{"compound": "In2MnFeO6", "space_group": "P-6m2, hexagonal", "system": "O_i^{0} center, 30-atom simulation cell", "method": "HSEsol", "remark": "not the ground state", "net spin magnetic moment per cell [Bohr magnetons]": 25, "maximum local spin moment [Bohr magnetons]": 3.594}
{"compound": "ordered InP0.125Sb0.875", "space_group": "P1, triclinic", "system": "v_Sb^{0} center (site 5 of 7), 32-atom simulation cell", "method": "HSE03", "remark": "doubtful", "net spin magnetic moment per cell [Bohr magnetons]": 0.000, "maximum local spin moment [Bohr magnetons]": 0.000}
{"compound": "ferroelectric LiTaO3", "space_group": "R3c, rhombohedral", "system": "Pb_Li center, 1 out of 8", "method": "SCAN", "remark": "doubtful", "net spin magnetic moment per cell [Bohr magnetons]": 0.253, "maximum local spin moment [Bohr magnetons]": 0.060}
{"compound": "SiC", "space_group": "Cm, monoclinic", "system": "Ga_Si center (site 6 of 6), 1 out of 12", "method": "HSE", "remark": "doubtful", "net spin magnetic moment per cell [Bohr magnetons]": 0.248, "maximum local spin moment [Bohr magnetons]": 0.036}
{"compound": "BeZnO2", "space_group": "P3m1, trigonal", "system": "v_Zn^{0} center, 36-atom simulation cell", "method": "r2SCAN+D4", "net spin magnetic moment per cell [Bohr magnetons]": 2, "maximum local spin moment [Bohr magnetons]": 0.348}
{"compound": "NiAs-type TiAs", "space_group": "P6_3/mmc, hexagonal", "system": "Cr_Ti center, -0.8% biaxial strain in the (0001) plane, 1/18 doping", "method": "GGA-PBEsol", "remark": "doubtful", "net spin magnetic moment per cell [Bohr magnetons]": 1.783}
{"compound": "CsRbB2C14", "space_group": "Cm, monoclinic", "system": "B_i^{0} center, 36-atom simulation cell", "method": "revPBE", "net spin magnetic moment per cell [Bohr magnetons]": 1, "maximum local spin moment [Bohr magnetons]": 0.752}
{"compound": "BaSrTi2O6", "space_group": "Cm", "system": "N substituting for O (site 4 of 4), 16.7% N", "method": "GGA-PBE", "net spin magnetic moment per cell [Bohr magnetons]": 1}